Task: estimate the r²SCAN result for an O atom (bonded to 3 Ga; 2.96 Å from the defect) at interstitial H (charge -1; as a hydroxyl; nearest metals Ga at 2.3 Å, Zn at 2.5 Å, Ga at 2.7 Å, Zn at 2.8 Å and Ga at 2.9 Å) in a-Ga-Zn-O (cation ratio Ga:Zn = 2:1) (remark: not checked against measurements; a learned potential made the glass; metals trap two of the electrons; without the cell's charged background, about 0.2 eV higher per unit of positive charge; with the core hole its sign may differ).
Answer: initial-state O 1s binding-energy shift (relative to its element's mean in the defect-free film) 0.62 eV and initial-state O 1s binding-energy shift (relative to the same atom without the defect) 0.37 eV

Task: estimate the r²SCAN result for Ti replacing Ru at the coincidence heterointerface of RuAl(110) and the Si-terminated (111) face of 3C-SiC (substituting for Ru 3.2 Å from the interface plane, one solute atom per 1.64 nm², matched at 13:20 surface cells, rotated by 16.1°, SiC strained by 0.8% and -1.3%) (remark: not checked against measurements; an idealized interface, with no sites tried inside the SiC; the host has moments that may be an artifact).
Answer: segregation energy from a substitutional site in bulk RuAl (negative if bound) -0.08 eV

Q: What does HISS give for O vacancy with 2 added H atoms near the monoclinic HfO2(001)/amorphous SiO2 interface (2.5 Å into the monoclinic HfO2 from interface 1) (remark: one site in one model; a metastable level in HSE06; the same calculation in HSE06 missed its lab check)?
A: The transition level above valence band of monoclinic HfO2 (+2/+1) is 5.10 eV, the transition level above valence band of monoclinic HfO2 (+1/0) is 3.47 eV, the transition level above valence band of monoclinic HfO2 (0/-1) is 6.00 eV and the transition level above valence band of monoclinic HfO2 (-1/-2) is 5.85 eV.

Task: estimate the PBEsol on HSE06 geometries result for Sc_Al–V_N in Al1 N1 (charge +2, spin 1/2, about Cs symmetry, nucleus: Sc with 3 N at 2.01 to 2.06 Å, part of the defect and with the most spin) (remark: not checked against measurements).
Answer: quadrupole coupling eQVzz/h of ⁴⁵Sc -29.1 MHz

Q: What does TASK on r2SCAN geometries give for SiGe (F-43m) with Zn on 1.56% of the Ge sites (3.7×10²⁰ cm⁻³) (ordered alloy, periodic array of neutral dopants, at the undoped r2SCAN lattice, no spin-orbit coupling) (remark: not checked against measurements)?
A: The shift of the valence band edge on doping (aligned at the host's cores) is 0.191 eV, the spectral weight kept by the valence band edge is 81 %, the share of the valence band edge on Zn is 6.1 %, the shift of the conduction band edge on doping (aligned at the host's cores) is 0.045 eV, the spectral weight kept by the conduction band edge is 99 % and the share of the conduction band edge on Zn is 0.4 %.

Q: What does HSE06 give for OH2 on S's site in free-standing monolayer 2H-MoS2 (remark: the same atoms are lower as another defect; not checked against measurements)?
A: The formation energy when neutral (from O2 gas, H2 gas and α-S) is 0.69 eV.

Task: estimate the DD-r2SCAN result for Cu_Y in C-type Y2O3 (on the Y site with 6 O neighbours at a mean 2.28 Å, net spin 2 μB at charge 0 and 1 μB at charge -1, in a metastable form at charge -1) (remark: such barriers missed their lab check, and real ones can be far lower).
Answer: Marcus capture barrier (electron capture at charge 0) 2.26 eV

Task: estimate the RPBE//r2SCAN+rVV10 result for the reaction F(g) → F(surface) on bare TaN(100) in the cubic structure following fluorine adsorption, 10.4 × 10¹⁴ cm⁻² F added (0.77 nm² cell) (remark: not checked against measurements; r2SCAN+rVV10's magnetism here may be an artefact; the starting surface has a lower form).
Answer: mean reaction energy (from zero up to this coverage) -5.08 eV

Task: estimate the r2SCAN+rVV10 result for the reaction As-As + HCl → As-Cl + H-As of one molecule with one As-As bond in a-As2Se3 (at one 2.53 Å bond picked for a low product, with the attacked As bonded to 2 Se and 1 As, and the leaving As to 1 Se and 2 As at angles of 85° and 95° to the bond, before the molecule comes) (remark: a learned potential made the glass).
Answer: Bader charge of the attacked As 0.35 e and Bader charge of the leaving As 0.22 e

Task: estimate the HSE06 result for C substituting for O, with H added, near the a-HfO2/a-InGaZnO4 interface (6.7 Å into the amorphous InGaZnO4 from interface 1) (remark: one site in one model; includes a wider rearrangement of the stack; the passivant doesn't stay bonded at the defect; an unsure charge correction; its depth differs with its charge; not checked against measurements).
Answer: binding energy (positive if bound) relative to a free H atom (charge +4 before and after) 2.09 eV

Task: estimate the r2SCAN+rVV10 result for a W atom (in C10H24N3O3W; bonded to 3 N, and to O of the surface) of the adsorbed product of the step O-W(NtBu)2(NMe2)* + O3 → O-W(NtBu)2(NMeCH2-OOOH)* (earlier: W(NtBu)2(NMe2)2 binds at O-H and loses NMe2 as HNMe2) on α-cristobalite SiO2 (101) with silanol number α_OH = 4.9 nm⁻² (single silanols) (coverage 0.61 per nm²) (remark: the product may have lower forms).
Answer: shortest bond length W-N 1.74 Å, longest bond length W-N 1.96 Å, bond length W-O (to the surface) 1.90 Å and height above the adsorbate-free surface's top heavy atom 1.4 Å

Task: estimate the r2SCAN on r2SCAN+rVV10 geometries result for a C atom (bonded to 3 H and N; C-N 1.47 Å; one of 2 alike) of intact adsorbed Sn(NMe2)4 on bare GaAs(110) (coverage 0.74 per nm²) (remark: partly dissociated, with a bond stretched by over 18%).
Answer: Bader charge of C (ground state) 0.30 e, Bader charge of C (with the core hole, counting its charge) -0.80 e, adsorbate's gain of Bader electrons with the core hole (which overstates the charge transfer) 0.23 and range of the initial-state C 1s shifts over the like atoms (highest less lowest) 0.24 eV